Calculated properties

At the PBEsol level, TaNbO$_{5}$ (tantalum niobium oxide) (#25) ((001)-plane biaxial strain: +2%, cell clamped out of plane) shows a harmonic mean of the directional hole effective masses of 1.903 m_e.
According to PW91, B20 nickel monosilicide (-1.2% equibiaxial strain in (001)) has a near-Fermi-level density of states (DOS, window half-width ≈ 0.2 eV) of 0.327 states/eV per atom.
At the AM05 level, Li₃CuB₄C₄ (P2/m) (remark: doubtful: it includes the strain energy of another functional's geometry) shows an E$_{f}$ of -0.20 eV/atom.
At the MACE-MPA-0+D3(BJ) (machine-learned potential) level, Ge3Si3N8 (R3) shows an atomic volume of 10.5 Å³ per atom.
According to SevenNet-l3i5 (machine-learned potential), ordered Ti$_{0.5}$Hf$_{0.5}$O$_{2}$ (#65) (-0.8% equibiaxial strain in (001)) has an atomic volume of 11.6 Å³ per atom.
At the PBEsol level, Ga$_{2}$AlAs$_{3}$ (gallium aluminum arsenide) (#44) ((001)-plane biaxial strain: +2%, cell clamped out of plane) shows a harmonic mean of the directional hole effective masses of 0.093 m_e, an E$_{strained}$ − E$_{unstrained}$ of 8.309 meV per atom and a mean in-plane normal stress in the tension-positive convention of 2.916 GPa.
At the LDA level, intermetallic Mn$_{2}$Fe$_{4}$CdPb (#166) shows a near-Fermi-level density of states (DOS, window half-width ≈ 0.2 eV) of 1.449 states/eV per atom, a spin polarisation near the Fermi level of -35.17 % and a largest atomic spin magnetic moment of 2.491 μ_B.
At the PBE+D3(BJ) level, CuInBr$_{4}$ (copper indium bromide) (#12) (at p = 2 GPa) shows a maximum distance from In to its first-shell neighbors of 2.730 Å and a (V − V$_{0}$)/V$_{0}$ of -7.391 %.